interstitial O near the interface of SiO2 on Si0.5Ge0.5(001) strained to Si, 8.6 Å into the Si0.5Ge0.5 from interface 1, bonded to 2 Si at charge 0 / HISS (remark: one site in one model; shallow levels aren't counted) / sole stable charge state within the Si0.5Ge0.5 band gap 0.00 e